Calculated properties

Al diffusion along the coincidence interface of Cu(001) with TiN(001), 13:9 surface unit cells, twist angle 33.7°, in-plane strain in TiN of 1.5% and 1.5%
functional: r²SCAN
remark: this method missed its lab check; an idealized interface
diffusion barrier of the Al_CuV_Cu pair along [110]: 0.99 eV
diffusion barrier of the Al_CuV_Cu pair along [-110]: 0.99 eV
migration energy of the Al interstitial or interstitialcy along [110]: 1.11 eV
migration energy of the Al interstitial or interstitialcy along [-110]: 1.11 eV